Within r²SCAN, VRuP (P-62m) is found to have a largest atomic magnetic moment of 1.67 Bohr magnetons, a spontaneous magnetization of 0.00 T, an unsigned degree of spin polarisation at E<sub>F</sub> of 0.0 % and a lowest energy among non-FM spin configurations, referenced to FM of -32 meV per magnetic atom.